We ran r2SCAN meta-GGA on the (013) surface plane of orthorhombic BaSr2FeO5 (Immm) (terminated by half a plane of FeO, with O beneath) and found that its isotropic part of the surface stress tensor (positive for tension) is -0.8 N/m.
We ran r2SCAN meta-GGA on the (111) surface of MgCo2S4 (Fd-3m) (ending in half a plane of Co over Mg) and found that its isotropic part of the surface stress tensor (positive for tension) is -0.3 N/m.